DFT results

As2HfMgTi2 (I4mm) was studied in SevenNet-0 (machine-learned potential), where its formation energy equals -0.75 eV per atom.

ordered Hf0.4Zr0.6N (I4/mmm) was studied in SCAN (remark: doubtful: it includes the strain energy of another functional's geometry), where its formation energy equals -1.98 eV per atom.

Co2Fe7 (P-3m1) was studied in SevenNet-l3i5 (machine-learned potential), where its formation energy equals -0.07 eV per atom.

Within MS1, Cu3O4Sr (P4/mmm) (remark: doubtful: it includes the strain energy of another functional's geometry) is found to have a formation energy of -1.22 eV per atom.

AuH6Ta (R-3m) was studied in PBEsol, where its formation energy equals 0.32 eV per atom.

GeIrV (P-42m) was studied in PET-OMat-S (machine-learned potential), where its formation energy equals -0.30 eV per atom.

Al3GaP7Y3 (R3m) was studied in PBEsol, where its formation energy equals -0.65 eV per atom.

Within r2SCAN, Ba6LiMg (I4/mmm) is found to have a formation energy of 0.00 eV per atom.

ordered In0.2Al0.8P0.2Sb0.8 (R3m) was studied in PBEsol, where its formation energy equals -0.13 eV per atom.

ordered Cd0.4Mg0.6Te0.1S0.3Se0.6 (Pm) was studied in MACE-MPA-0 (machine-learned potential), where its formation energy equals -0.99 eV per atom.

Within PBEsol, ordered AgAlSe0.5S1.5 (C2/m) is found to have a formation energy of -0.58 eV per atom.

MgSe3Sn3Te (Pmm2) was studied in N12, where its formation energy equals -0.46 eV per atom.